According to r²SCAN+SOC, Hg<sub>2</sub>LiNaI<sub>6</sub> (space group Cm, no. 8) has an effective mass of electrons of 0.33 m0.